Computed values

PBEsol gives the (001) surface of EuMoO4 in I41/a (8.6 Å film) (remark: doubtful: the gap is so narrow that the bands may be crossed or inverted) a computed E$_g$ of 0.04 eV.
HSE06 predicts that a (11$\bar{2}$0)-cut slab of InAu$_2$SbBi$_2$ (about 9 Å thick (on the ordered crystal's own axes), with Sn for the outermost In) has a computed E$_g$ of 0.00 eV.
HSE06 gives the (0001) surface of Ca3InN3 in P63/m (5.0 Å film) a computed E$_g$ of 1.93 eV.
r2SCAN gives MnFe$_3$PtPd in No. 25 a computed E$_g$ of 0.00 eV.
HISS predicts that the (100) surface of Mg2Pd in I4/mcm (6.3 Å film) has a computed E$_g$ of 0.00 eV.
When Sb2Te3 (phase not stated) is measured, the band gap is 0.3 eV (approximate value, p-type). LDA predicts that diantimony tritelluride in No. 43 has a computed E$_g$ of 0.00 eV.
HISS predicts that a (11$\bar{2}$0) slab of MgCd$_4$S$_3$Se$_2$ in No. 160 (8.3 Å film) has a computed E$_g$ of 3.01 eV.
In experiments on bulk Ni2B (I4/mcm), the band gap is 0 eV (metallic, no gap). HSE06 predicts that a (010) slab of dinickel boride in No. 62 (9.6 Å film) has a computed E$_g$ of 0.00 eV.
HSEsol predicts that a (110) slab of TaNb$_4$CN$_4$ in No. 107 (8.8 Å film) has a computed E$_g$ of 0.00 eV.
QSGW predicts that NaBaBO3 in C2/m has a computed E$_g$ of 7.54 eV.
GW (G0W0 from r2SCAN) gives strontium diiodide in No. 166 a computed E$_g$ of 5.97 eV.
r2SCAN+D3(BJ) gives As$_4$SO$_3$ in No. 1 a computed E$_g$ of 0.62 eV.
HISS gives V4Pd5 in I4/mmm a computed E$_g$ of 0.00 eV.
HSE06 gives a (110) slab of Hf$_4$NiGe$_4$ in No. 12 (10.4 Å film) a computed E$_g$ of 0.00 eV.
SOGGA predicts that V6NiPt3 in Amm2 has a computed E$_g$ of 0.00 eV.
r2SCAN+SOC predicts that a sheet of Hf2STe3 in C2/m (3 layers) has a computed E$_g$ of 0.00 eV.